{"compound": "amorphous Al2O3 on β-Ga2O3(-201)", "system": "O atom (bonded to 3 Al at 1.75 to 1.89 Å; 4.4 Å from the defect's centre; 1.0 Å into the amorphous Al2O3 from the interface) at an O vacancy (charge +2; 1.0 Å into the amorphous Al2O3 from the interface) in a stack", "method": "r2SCAN ΔSCF on HSE06 geometries", "remark": "atoms' shifts narrowly missed their lab check; one small model of the interface; the glass has partly ordered", "O 1s core-level shift relative to the same atom in the defect-free structure [eV]": 1.43}
{"compound": "amorphous ZrO₂/amorphous Al₂O₃ heterostructure", "system": "O atom (bonded to 1 Al at 1.82 Å and 2 Zr at 2.09 to 2.11 Å; 0.2 Å from the defect's centre; at the interface) at an O vacancy (charge +1; spin moment 1 μB; 0.1 Å into the amorphous Al2O3 from the interface) in a stack", "method": "HSE06 ΔSCF", "remark": "atoms' shifts narrowly missed their lab check; one small model of the interface; the mean of any spin-split line; atoms move off their sites; the defect has rebonded away from its first site", "O 1s binding energy shift relative to the average inside the defect-free amorphous ZrO₂ [eV]": 0.76}
{"compound": "model of the nitrided SiO₂–4H-SiC(112̄0) interface", "system": "O atom (bonded to 2 Si at 1.59 to 1.74 Å with an angle of 128°; 2.2 Å from the defect's centre; 4.0 Å into the amorphous SiO2 from the interface) at interstitial H (charge -1; 3.5 Å into the amorphous SiO2 from the interface) in a stack", "method": "PBEsol ΔSCF on HSE06 geometries", "remark": "atoms' shifts narrowly missed their lab check; one small model of the interface", "O 1s core-level shift relative to the same atom in the defect-free structure [eV]": -2.32, "contribution of initial-state effects to the oxygen 1s XPS shift compared with the same atom without the defect [eV]": -2.11, "final-state relaxation contribution to the O 1s BE shift vs. the same atom with no defect [eV]": -0.21}
{"compound": "SiO₂/Si(110) interface", "system": "added O atom (bonded to 2 Si at 1.61 to 1.65 Å with an angle of 138°; 0.7 Å into the Si from the interface) at interstitial O (charge 0; 0.7 Å into the Si from the interface) in a stack", "method": "PBEsol ΔSCF on HSE06 geometries", "remark": "atoms' shifts narrowly missed their lab check; one small model of the interface; includes this model's interface dipole", "O 1s binding energy shift relative to the average inside the defect-free amorphous SiO₂ [eV]": -1.48, "O 1s initial-state shift with respect to the average binding energy in the interior of the amorphous SiO₂ without the defect [eV]": -0.11, "O 1s final-state shift, referenced to the mean peak position in the interior of the pristine amorphous SiO₂ [eV]": -1.37}
{"compound": "amorphous In-Ga oxide (In:Ga = 1:2)", "system": "O atom (of those within 4 Å) whose 1s level changes most at an O vacancy holding one H (charge -1; with two electrons trapped on metals)", "method": "r2SCAN ΔSCF", "remark": "not checked against measurements; a learned potential made the glass; without the cell's charged background, about 0.2 eV higher per unit of positive charge; some sites may ionize in a larger cell; some sites aren't minima in HSE06; some sites include a lasting rearrangement of the glass; most sites are probably less stable than at charge +1", "site-averaged oxygen 1s core-electron binding energy shift (ΔCEBE) for the 8 sites bonded to 1 indium and 2 gallium atoms, relative to the oxygen mean in the defect-free film [eV]": -0.08}
{"compound": "a-In–Ga–Zn–O with cation ratio In:Ga:Zn = 2:3:1", "system": "O atom (neighbours Ga at 1.84 Å (which has 4 O), In at 2.10 Å (5 O), In at 2.18 Å (6 O)), defect-free, quenched sample 8", "method": "LAK ΔSCF on r2SCAN geometries", "remark": "not checked against measurements; a learned potential made the glass", "ΔE_B(O 1s) with respect to the pristine-film O average [eV]": -0.49}
{"compound": "a-In–Ga–Zn–O with cation ratio In:Ga:Zn = 2:1:2", "system": "O atom (neighbours Ga at 1.95 Å (which has 4 O), Ga at 1.99 Å (4 O), Zn at 2.11 Å (5 O), In at 2.33 Å (5 O); 1.64 Å from the defect) at an O vacancy (charge +2; the missing O was bonded to 2 In, 1 Ga and 1 Zn; nearest metals Ga at 1.6 Å, Zn at 1.9 Å, In at 2.5 Å, In at 2.7 Å and In at 3.3 Å)", "method": "r2SCAN ΔSCF", "remark": "not checked against measurements; a learned potential made the glass; includes a lasting rearrangement of the glass; without the cell's charged background, about 0.2 eV higher per unit of positive charge", "ΔE_B(O 1s) with respect to the pristine-film O average [eV]": 0.74}
{"compound": "indium zinc oxide (amorphous, 1 In per 1 Zn)", "system": "O atom (of a hydroxyl; neighbours Zn at 2.06 Å (which has 5 O), Zn at 2.14 Å (6 O), In at 2.18 Å (6 O); H at 0.972 Å; 0.97 Å from the defect) at interstitial H (charge +1; as a hydroxyl; nearest metals Zn at 2.5 Å, Zn at 2.5 Å, Zn at 2.5 Å, In at 2.7 Å and In at 2.8 Å)", "method": "r2SCAN ΔSCF", "remark": "a learned potential made the glass; includes a lasting rearrangement of the glass; without the cell's charged background, about 0.2 eV higher per unit of positive charge", "ΔE_B(O 1s) with respect to the pristine-film O average [eV]": 1.67}
{"compound": "indium zinc oxide (amorphous, 1 In per 2 Zn)", "system": "random atom, defect-free", "method": "HSE06 ΔSCF on r2SCAN geometries", "remark": "not checked against measurements; a learned potential made the glass", "site-averaged oxygen 1s core-electron binding energy shift (ΔCEBE) for the 6 sites bonded to 3 indium and 1 zinc atoms, relative to the oxygen mean in the defect-free film [eV]": 0.03, "site-averaged oxygen 1s core-electron binding energy shift (ΔCEBE) for the 19 sites bonded to 1 indium and 3 zinc atoms, relative to the oxygen mean in the defect-free film [eV]": 0.05, "mean shift in O 1s core-electron binding energy (ΔCEBE) across the 3 sites whose first coordination shell is 4 Zn, measured from the O average in the defect-free film [eV]": 0.33, "mean Zn 2p core-level binding-energy shift over 14 sites (relative to the Zn mean in the defect-free film) [eV]": 0.11, "Zn 2p binding energy minus its mean over Zn atoms in the defect-free film, lowest of 14 sites [eV]": -0.16, "Zn 2p core-level shift (CLS) from the mean Zn 2p BE of the defect-free film, maximum across 14 sites [eV]": 0.69}
{"compound": "gallium zinc oxide (amorphous, 2 Ga per 1 Zn)", "system": "O atom (neighbours Ga at 1.87 Å (which has 4 O), Ga at 1.93 Å (5 O), Zn at 1.94 Å (4 O); 2.36 Å from the defect) at interstitial H (charge -1; as H on metal; nearest metals Ga at 1.5 Å, Zn at 2.2 Å, Ga at 2.7 Å, Ga at 3.2 Å and Zn at 3.7 Å)", "method": "r2SCAN ΔSCF", "remark": "not checked against measurements; a learned potential made the glass; usually not the lowest form at this charge; without the cell's charged background, about 0.2 eV higher per unit of positive charge", "ΔE_B(O 1s) with respect to the pristine-film O average [eV]": -0.50}
{"compound": "hydroxylated anatase TiO₂ (001) facet with 4.7 singly coordinated OH groups per nm²", "system": "O atom (in C6H15O3Ti; bonded to C and Ti, and to Ti of the surface) of the adsorbed product of the step O-H* + Ti(OEt)4 → O-Ti(OEt)3* + EtOH, coverage 0.78 per nm²", "method": "PBEsol ΔSCF on r2SCAN+rVV10 geometries", "remark": "not checked against measurements; the real surface's full reconstruction is left out; the product may have lower forms", "core-level O 1s binding-energy shift (relative to O bonded to C and Ti in gaseous Ti(OEt)4) [eV]": 0.39}
{"compound": "HfO₂ (amorphous) on WSe₂ (monolayer)", "system": "O atom (bonded to 1 H at 0.96 Å and 2 Hf at 2.13 Å; bonded to the added H; 1.6 Å into the amorphous HfO2 from the interface) at an O vacancy with added H (charge +3; 0.9 Å into the amorphous HfO2 from the interface) in a stack", "method": "HSE06 ΔSCF on HSE06+D3(BJ) geometries", "remark": "atoms' shifts narrowly missed their lab check; one small model of the interface; includes a wider rearrangement of the stack; an unsure alignment; atoms move off their sites; the passivant doesn't stay bonded at the defect", "O 1s binding energy shift relative to the average inside the defect-free amorphous HfO₂ [eV]": 2.14}
{"compound": "a-In–Ga–Zn–O with cation ratio In:Ga:Zn = 3:1:2", "system": "O atom (neighbours Zn at 2.03 Å (which has 3 O), In at 2.15 Å (5 O), Zn at 2.16 Å (4 O), In at 2.26 Å (5 O); 2.55 Å from the defect) at an O vacancy holding one H (charge -1; as H on metal; the missing O was bonded to 1 In and 3 Zn; nearest metals Zn at 1.7 Å, Zn at 1.9 Å, In at 2.0 Å, Zn at 2.1 Å and Zn at 3.3 Å)", "method": "HSE06 ΔSCF on r2SCAN geometries", "remark": "not checked against measurements; a learned potential made the glass; it may ionize in a larger cell; metals trap two of the electrons, and in HSE06 such forms are almost never as stable as charge +1; without the cell's charged background, about 0.2 eV higher per unit of positive charge", "ΔE_B(O 1s) with respect to the pristine-film O average [eV]": -0.34}
{"compound": "amorphous In-Ga-Zn oxide (In:Ga:Zn = 4:2:3)", "system": "O atom (of those within 4 Å) whose 1s level changes most at an O vacancy (charge 0)", "method": "LAK ΔSCF on r2SCAN geometries", "remark": "not checked against measurements; a learned potential made the glass; some sites may ionize in a larger cell; some sites include a lasting rearrangement of the glass", "mean O 1s core-level binding-energy shift over 23 sites (relative to the O mean in the defect-free film) [eV]": -0.23, "O 1s binding energy minus its mean over O atoms in the defect-free film, lowest of 23 sites [eV]": -0.96, "O 1s core-level shift (CLS) from the mean O 1s BE of the defect-free film, maximum across 23 sites [eV]": 0.36, "1-sigma scatter of the oxygen 1s core-electron binding energy shift (ΔCEBE) across 23 sites [eV]": 0.34, "mean O 1s core-level binding-energy shift over the 3 sites bonded to 2 In, 1 Ga and 1 Zn (relative to the O mean in the defect-free film) [eV]": -0.21, "site-averaged oxygen 1s core-electron binding energy shift (ΔCEBE) for the 4 sites bonded to 3 indium and 1 zinc atoms, relative to the oxygen mean in the defect-free film [eV]": -0.15}
{"compound": "gallium zinc oxide (amorphous, 1 Ga per 5 Zn)", "system": "O atom (of a hydroxyl; neighbours Ga at 1.90 Å (which has 4 O), Zn at 2.19 Å (4 O), Zn at 2.41 Å (4 O); H at 0.991 Å; 0.99 Å from the defect) at interstitial H (charge +1; as a hydroxyl; nearest metals Zn at 2.4 Å, Ga at 2.5 Å, Zn at 2.6 Å, Zn at 2.6 Å and Zn at 2.8 Å)", "method": "r2SCAN ΔSCF", "remark": "a learned potential made the glass; includes a lasting rearrangement of the glass; without the cell's charged background, about 0.2 eV higher per unit of positive charge", "ΔE_B(O 1s) with respect to the pristine-film O average [eV]": 1.79}
{"compound": "bare (111) surface of cubic bixbyite Y₂O₃", "system": "O atom (in C2H5O; bonded to C, and to 2 Y of the surface) of reacted EtOH (split into C2H5O (on Y) and H (on O)), coverage 0.52 per nm²", "method": "PBEsol ΔSCF on r2SCAN+rVV10 geometries", "remark": "not checked against measurements; other products may be lower", "O 1s XPS binding-energy shift relative to O bonded to H and C in gaseous ethanol [eV]": -3.24}